Computed values

Compound	Symmetry	Theory	F p character of the valence band edge [%]
CuCsF3	I4/mcm	r2SCAN	23